[transition-state theory on rev-vdW-DF2//r2SCAN+rVV10] Cu (100), bare, reaction Ru(tmm)(CO)3 → Ru(tmm)(CO)2* + CO* (Ru(tmm)(CO)3 = tricarbonyl(trimethylenemethane)ruthenium) at a full inhibitor layer of butanethiol (bound by BuSH → C4H9S* + ½ H2; 5.9 per nm²), 1.01 nm² cell, gas at 10 Pa (remark: not checked against measurements; a higher saddle may lie on the way; a product has no bond to the surface, and might desorb; a surface atom is drawn up, over an unknown barrier; an unconfirmed saddle; with estimated vibrations): log10(k_−1/s⁻¹) for the reverse step at 250 °C = 7.4
[transition-state theory on r2SCAN+rVV10] (2×1) oxygen-covered Mo(110) surface (½ ML in threefold sites), reaction MoCl5 → MoCl4* + Cl* at a full inhibitor layer of butanethiol (bound by BuSH → C4H9S* + ½ H2; 5.0 per nm²), less one molecule per cell,, 1.82 nm² cell, gas at 10 Pa (remark: not checked against measurements; a product has no bond to the surface, and might desorb; an unconfirmed saddle; each molecule is taken to wait as the bound ion; the reference layer relaxed to a lower form; with estimated vibrations): log10(k_−1/s⁻¹) for the reverse step at 400 °C = 11.1